Calculated properties

Cu₂GaMnSe₄ [Ama2]; PBEsol (remark: not the ground state); electronic density of states near the Fermi level (within about 0.4 eV): 0.390 states/eV per atom; spin polarization ratio near the Fermi energy: 41.88 %; maximum local spin moment: 3.949 μ_B; energy relative to the ordered I4̄2m structure: 10.67 meV atom⁻¹
CeSi2 [I41/amd]; LDA (remark: doubtful: the average over energy may be far from the value at the Fermi level itself, and can even change the other way); electronic density of states near the Fermi level (within about 0.4 eV): 2.073 states/eV per atom
VRhPtPd [P4mm]; HSE06; electronic density of states near the Fermi level (within about 0.4 eV): 0.625 states/eV per atom
InCr₄NiSe₈ [F4̄3m]; r2SCAN (remark: doubtful: the run may have ended in a false, metastable or unconverged electronic or spin state); electronic density of states near the Fermi level (within about 0.4 eV): 0.307 states/eV per atom
BaCa₂Ag₃O₆ [C2/m]; PBEsol; electronic density of states near the Fermi level (within about 0.4 eV): 0.168 states/eV per atom
W₂Co₃NiSi₆ [R3m]; revTPSS; electronic density of states near the Fermi level (within about 0.4 eV): 0.468 states/eV per atom
C₆H₈As₂O₄ [P2₁/c]; LDA; electronic density of states near the Fermi level (within about 0.4 eV): 0.036 states/eV per atom
MgZrCoRh [P4̄2m]; PBEsol; electronic density of states near the Fermi level (within about 0.4 eV): 0.410 states/eV per atom; Hill shear modulus: 64.39 GPa; E_VRH: 168.8 GPa; stiffness matrix element C11: 217.8 GPa; stiffness matrix element C12: 136.6 GPa; stiffness matrix element C13: 98.11 GPa
Ag₂InH₅ [Cmcm]; PBEsol; electronic density of states near the Fermi level (within about 0.4 eV): 0.122 states/eV per atom
RhSn₂ [Fddd]; LDA; electronic density of states near the Fermi level (within about 0.4 eV): 0.465 states/eV per atom
Cu₃Ag₂Zn [Cmmm]; PBEsol; electronic density of states near the Fermi level (within about 0.4 eV): 0.288 states/eV per atom
MnRh₂Cd₄ [P4/mmm]; optB88-vdW; electronic density of states near the Fermi level (within about 0.4 eV): 0.562 states/eV per atom; maximum local spin moment: 3.775 μ_B
Sc3Al [Pm-3m]; r2SCAN-L; electronic density of states near the Fermi level (within about 0.4 eV): 1.299 states/eV per atom
Nb₂MoReTe₈ [P3m1]; HSE06; electronic density of states near the Fermi level (within about 0.4 eV): 0.240 states/eV per atom; spin polarization ratio near the Fermi energy: -3.96 %; maximum local spin moment: 0.732 μ_B
CsRbCu₂SbP [P3̄m1]; SOGGA; electronic density of states near the Fermi level (within about 0.4 eV): 0.648 states/eV per atom
Sn₅Zn₂Se₃Te₄ [Imm2]; r2SCAN; electronic density of states near the Fermi level (within about 0.4 eV): 0.185 states/eV per atom